| formula | space group | case | theory | remark | result | measured |
|---|---|---|---|---|---|---|
| Li2TiWO6 | #146 | at a pressure of 3 GPa | PET-OMat-S (machine-learned potential) | - | V/N 10.6 A^3/atom | - |
| ZrGeO4 | #115 | - | DFT (PBEsol) | doubtful: it includes the strain energy of another functional's geometry | formation energy -2.35 eV atom⁻¹ | - |
| WC2 | #180 | - | MACE-MPA-0 (machine-learned potential) | - | V/N 8.4 A^3/atom | - |
| ordered Sn0.25Ge0.375Si0.375 | #6 | - | SevenNet-0 (machine-learned potential) | - | formation energy 0.07 eV atom⁻¹ | - |
| PtGe3Se3Te | #123 | +2% strain along the [110] axis, no transverse cell relaxation | BLYP | doubtful | DOS near E_F (about ±0.2 eV) 0.228 states/eV per atom | - |
| CuIn2GeO6 | #187 | - | DFT (PBEsol) | - | net magnetic moment μ 0.11 Bohr magnetons per atom | - |
| 6H-ZnSe | #186 | - | r2SCAN meta-GGA | - | harmonic average of the effective mass of holes over crystal directions 0.307 m_e | ZnSe (phase not stated): hole mass = 0.6 m_e (300 K, zincblende and wurtzite not distinguished) |
| ZrTi3Si4 | Pm | - | DFT (PBE) | - | DOS near E_F (about ±0.2 eV) 0.311 states/eV per atom | - |
| wurtzite ZnTe | - | -1.5% (0001) biaxial strain | DFT (PBEsol) | - | cell parameter a 4.217 Å; unit-cell parameter c 7.105 Å; density ρ 5.858 g cm⁻³; mean nearest-neighbour distance 2.605 Å; minimum first-shell coordination distance d_min of Te 2.605 Å; d_max from Te to its first coordination shell 2.625 Å | unstrained ZnTe (hexagonal high-temperature form, P63mc): a = 4.31, c = 7.09 Å (high-temperature form, above 430 C); unstrained ZnTe (zincblende, F-43m): density = 5.636 g/cm³ |
| Zr3Si | P42/n | on the lattice of Ta3Si | DFT (PBEsol) | - | DOS near E_F (about ±0.4 eV) 0.808 states/eV per atom | - |
| Cu2SnF6 | #162 | - | DFT (PBE) | - | V/N 13.5 A^3/atom | - |
| ordered Sn0.25Ge0.625Si0.125 | #156 | -2.4% (0001) biaxial strain | DFT (PBEsol) | - | strain perpendicular to the (0001) plane 1.082 % | - |